Calculated properties

transition-state theory on optB88-vdW//r2SCAN+rVV10 run on clean (0001) facet of Ru, reaction Hf(NMe2)4 → C8H23HfN4* + H* (by C-H scission; Hf(NMe2)4 = tetrakis(dimethylamido)hafnium) at a full inhibitor layer of butyl(dimethylamino)dimethylsilane (bound by SiMe2(nBu)(NMe2) → SiC8H20N* + ½ H2; 1.9 per nm²), less one molecule per cell,, A = 1.57 nm², P = 10 Pa (remark: not checked against measurements; a higher saddle may lie on the way; an unconfirmed saddle; no path to this product was searched; the inhibitors move aside, over an unknown barrier; with estimated vibrations) finished: log10(r_net / s⁻¹) per site at 150 °C, competing reactions neglected = 4.1, log10(r_net / s⁻¹) per site at 250 °C, competing reactions neglected = 4.1, log10(r_net / s⁻¹) per site at 350 °C, competing reactions neglected = 4.0
RPBE//r2SCAN+rVV10 run on TiN(111) covered by a complete O layer continuing the N sublattice, with H on one third of the O atoms, reaction C5H13O2Si* + H2 → C5H14O2Si + H* at a full inhibitor layer of trimethoxy(propyl)silane (bound by Si(nPr)(OMe)3 + H* → SiC5H13O2* + CH4O; 1.8 per nm²), A = 1.62 nm² per cell (remark: r2SCAN+rVV10 missed its lab check on layers' densities and losses; a lower path may exist) finished: E_a from the adsorbed state = 2.71 eV, saddle-point energy relative to the isolated reactants = 2.83 eV
r2SCAN+rVV10 run on OH-terminated amorphous HfO2 (6.7 OH nm⁻²), reaction O-[C3H9Si]* + LaCp3 → O-La(C5H5)2* + [C3H9Si]C5H5 (LaCp3 = tris(cyclopentadienyl)lanthanum) at a full inhibitor layer of (dimethylamino)trimethylsilane (bound by SiMe3(NMe2) + H* → SiC3H9* + C2H7N; 2.5 per nm²), less one molecule per cell,, A = 1.19 nm² per cell (remark: not checked against measurements; a spectator ligand has slipped on or left its metal; one patch of a glass that a learned potential made) finished: saddle-point energy relative to the isolated reactants = 1.25 eV, E_a from the adsorbed state = 2.53 eV
transition-state theory on rev-vdW-DF2//r2SCAN+rVV10 run on OH-terminated amorphous SiO2 (4.1 OH nm⁻²), reaction O-[C10H23Si]* + HfCl4 → O-HfCl3* + [C10H23Si]Cl at a full inhibitor layer of (dimethylamino)dimethyl(octyl)silane (bound by SiMe2(nOct)(NMe2) + H* → SiC10H23* + C2H7N; 2.8 per nm²), A = 1.45 nm², P = 10 Pa (remark: not checked against measurements; an unconfirmed saddle; one patch of a glass that a learned potential made; the slab has a lower form; with estimated vibrations) finished: log10(r_net / s⁻¹) per site at 150 °C, competing reactions neglected = -23.1, log10(r_net / s⁻¹) per site at 250 °C, competing reactions neglected = -18.9, log10(r_net / s⁻¹) per site at 350 °C, competing reactions neglected = -16.0
r2SCAN+rVV10 run on clean (110) facet of W, tris(cyclopentadienyl)lanthanum adsorbed on a full inhibitor layer of butanethiol (bound by BuSH → C4H9S* + ½ H2; 6.1 per nm²), A = 1.48 nm² per cell (remark: not checked against measurements) finished: adsorption energy of the intact molecule, negative when bound = -0.62 eV
transition-state theory on r2SCAN+rVV10 run on unpassivated a-Al2O3 slab without adsorbates, reaction Ru(PhEt)(Et-chd) → Ru(PhEt)* + Et-chd (Ru(PhEt)(Et-chd) = (1-ethyl-1,4-cyclohexadiene)(ethylbenzene)ruthenium), A = 1.11 nm², P = 10 Pa (remark: this method missed its lab check on sticking probabilities; a higher saddle may lie on the way; a lower path may exist; crowded by its periodic images; includes a rearrangement of the surface; one patch of a glass that a learned potential made; the saddle may be that of another motion) finished: log10(r_net / s⁻¹) per site at 150 °C, competing reactions neglected = -6.8, log10(r_net / s⁻¹) per site at 250 °C, competing reactions neglected = -2.5, log10(r_net / s⁻¹) per site at 350 °C, competing reactions neglected = -1.2, log10(r_net / s⁻¹) per site at 450 °C, competing reactions neglected = -0.9
transition-state theory on optB88-vdW//r2SCAN+rVV10 run on bare Cu(111), reaction [C6H6N]* + HfCp(OMe)3 → OMe* + [C6H6N]Hf(C5H5)(OMe)2 (HfCp(OMe)3 = (cyclopentadienyl)trimethoxohafnium) at a full inhibitor layer of aniline (bound by aniline → C6H6N* + ½ H2; 5.4 per nm²), 1.48 nm² cell, gas at 10 Pa (remark: not checked against measurements; a surface atom is drawn up, over an unknown barrier; no saddle was found; the products lie above the transition state; with estimated vibrations) finished: base-10 logarithm of the reactive sticking coefficient, 250 °C = -16.7